When interstitial carbon (C_i) in baddeleyite (ZrO2) is calculated with r2SCAN with HSE06 band edges (remark: a lower state may be missing; a charge may not be stable; the host's gap may be too narrow), the transition level ε(+2/+1) measured from the VBM is 3.45 eV, the transition level ε(+2/+1) measured down from the CBM is 1.75 eV, the transition level ε(+1/0) measured from the VBM is 3.54 eV and the transition level ε(+1/0) measured down from the CBM is 1.67 eV. When the reaction NH2* + BuSH → SBu* + NH3 (BuSH = butanethiol) on (001)-oriented monoclinic HfO2 with an aminated surface of 3.8 NH2 bridges and 3.8 OH bridges per nm² (1.06 nm² cell, gas at 10 Pa) is calculated with transition-state theory on r2SCAN+rVV10 (remark: this method missed its lab check on sticking probabilities; the slab has a lower form), the Arrhenius activation energy for reaction from the adsorbed state (250 °C) is 0.40 eV, the lg(A/s⁻¹) for the forward reaction of the adsorbed reactant, T = 250 °C is 12.5, the log10 of the surface reaction rate constant relative to the adsorbed state, k in s⁻¹, T = 250 °C is 8.6, the log10 kr (reverse reaction, kr in s⁻¹) at 250 °C is 11.2 and the log10 of the reactive sticking coefficient at 250 °C is -2.1. When the reaction IrCl* → Ir* + Cl* on Ir(111) precovered with 7.8 CO per nm² (1.03 nm² cell) is calculated with optB88-vdW//rev-vdW-DF2 (remark: this method puts whole depositions too far uphill; the layer rearranges into a higher form than its reference, and a lower one may exist), the reaction energy for separately adsorbed reactants and products is 0.77 eV. When the [Co(NO2)(H2O)4]⁺ cation in water (distorted octahedral, quartet, ligand bound by 2 O; ligand, in any protonation state: nitrite) is calculated with B3LYP-D4/C-PCM with no outer waters, the r(O–H) for the most positive H is 0.971 Å, the zero-point energy is 285.7 kJ mol⁻¹ and the coordination number of cobalt is 6. When off-center N_Si in ScSi in Cmcm, No. 63 is calculated with PBEsol + defect scattering theory (remark: not checked against measurements), the direction-averaged residual resistivity per atomic percent in the dilute limit is 55.4 μΩ cm per at.%. When a 6-atom Ni cluster on α-cristobalite SiO2(101) with 4.9 F per nm² (unreacted with the surface) is calculated with HSE06+D3(BJ)//r2SCAN+rVV10 (remark: the same calculation in r2SCAN+rVV10 missed its lab check; rests on an intact structure that is metastable against reacting with the surface; the flat form isn't level), the energy of the heaped or upright form less the flat-lying form is -0.89 eV. When Hf0.5Zr0.5O2:In (18.8 cat%) in the monoclinic P21/c phase with compensating V_O on 4.69% of sites (stress-free, one quasi-random Hf13Zr13In6O61 cell) is calculated with r²SCAN, the mean static dielectric constant at fixed strain is 17.4, the smallest eigenvalue of the static εr tensor at zero strain change is 14.9, the intermediate principal component of the static permittivity tensor (clamped) is 18.1 and the largest principal static dielectric constant at fixed strain is 19.2. We ran r2SCAN+rVV10 on tetragonal (P4mm) BaTiO3(001) sandwiched between RuO2-terminated SrRuO3(001) electrodes under short-circuit conditions (17 cation planes thick, ending in BaO, cubic perovskite SrRuO3 strained to fit the film, abrupt single-domain model, with Ca in place of all the outermost cations at its top interface, polarized toward the top interface) (remark: the same calculation in HSE06 missed its lab check; sensitive to spin) and found that its electron Schottky barrier height with polarization pointing away from the interface is 1.11 eV, its conduction-band offset from the electrode Fermi level (P toward the interface) is 0.36 eV, its hole SBH at the interface on the tail side of the polarization vector is 1.10 eV and its p-type SBH (polarization into the interface) is 1.85 eV. We ran r2SCAN-D4//ωB97X-D3(BJ) on the gas-phase dissociative ionization e⁻ + phenol → OPh + H⁺ + 2 e⁻ and found that its thermochemical threshold at 0 K is 17.10 eV. We ran DD-r2SCAN on a chlorine substitutional (ClSi) in Si (net spin 1 μB at charge +2 and 0 μB at charge +1) (remark: the spin is unsure; may be a broken-symmetry spin state) and found that its transition level ε(+2/+1) measured from the VBM is 0.09 eV and its transition level ε(+2/+1) measured down from the CBM is 1.06 eV. We ran PBE0-D3(BJ)//ωB97X-D3(BJ) on electron-attachment-induced dissociation of gaseous AlCl into Al⁻ and a neutral chlorine atom (remark: not checked against measurements) and found that its thermochemical threshold at 0 K is 4.60 eV. When an O vacancy near the interface of amorphous SiO2 on amorphous InGaZnO4 (0.7 Å into the amorphous InGaZnO4 from interface 2, at a site bonded to 1 In + 1 Si + 1 Zn) is calculated with HSE06 (remark: one site in one model), the net spin magnetic moment in charge state +1 is 1 μB, the min. Zn-In distance across vacancy (charge state +1) is 3.39 Å and the largest atomic Hirshfeld spin population, on In, charge state +1 is 0.42 μB. We ran r2SCAN+rVV10 on Cl-substituted a-InGaZnO4 (initially bare, 1.7 O nm⁻² replaced, 2 Cl for each) (1.16 nm² cell) (remark: one patch of a glass that a learned potential made) and found that its surface-modification-induced change in vacuum level relative to the electrostatic potential at the slab center is 0.46 eV. When aqueous-phase scission by HF of the phosphorus–oxygen bond in PO(OH)2-OSi(OH)3 (a cluster representing phosphorus-doped silica glass) (3 further explicit waters, etchant at 1 mol/L, associative path) is calculated with r2SCAN-D4/SMD//B3LYP-D4 (remark: this method missed its lab check), the Gibbs free energy of association of the separated reactants into the reactant complex at 25 °C is -13.5 kJ mol⁻¹, the ΔG at 25 °C from the separated reactants to the first transition state (P–F bond formation with hydrogen transfer) is 70.5 kJ mol⁻¹, the ΔG(INT) vs. separated reactants (adduct, 25 °C) is 53.8 kJ mol⁻¹, the G_rel of the second TS (P–O bond rupture with 2 H transfers, 25 °C, isolated reactants = 0) is 90.3 kJ mol⁻¹ and the free energy of the product complex with respect to the isolated reactants at 25 °C is -8.6 kJ mol⁻¹. We ran binary-encounter-Bethe (BEB) theory on Hartree-Fock orbitals with an ωB97M-V threshold on gaseous Co(CO)(NO)(PH3) (name: carbonyl(nitrosyl)(phosphine)cobalt) (remark: not checked against measurements; its ionization threshold is unsure; Hartree-Fock's electronic state may differ from DFT's; spin-contaminated) and found that its peak total electron-impact ionisation cross-section is 11.9 Å² and its peak position of the electron-impact ionization cross section is 93 eV. We ran PBEsol on an SnS-type monolayer of GeSe (at -2% strain along the zigzag axis with the other axis held, in a form with no polar shift, on the polar form's lattice) (remark: not checked against measurements) and found that its ΔE vs. the polar structure is 29.19 meV per 4-atom cell.